Calculated properties

| formula | symmetry | functional | mean distance from the Ir site to its 14 nearest neighbours [Å] |
|---|---|---|---|
| V4Ir | C2/m | r2SCAN | 2.769 |